Simulation summary

amorphous InGaZnO4 quenched at 270 K/ps, O atom (bonded to 2 In and 1 Ga at 1.86 to 2.15 Å), defect-free, melt-quenched sample 1 by LAK on r2SCAN geometries (remark: such values missed their lab check; a learned potential made the glass) => quadrupole coupling C_Q of ¹⁷O 3.39 MHz